tetragonal Ni<sub>2</sub>NpSi<sub>2</sub> (I4/mmm), lead replacing silicon (Pb<sub>Si</sub>), 1/16 substitution
functional: LDA
remark: doubtful: it includes the strain energy of another functional's geometry
energy of substitution: 2.59 eV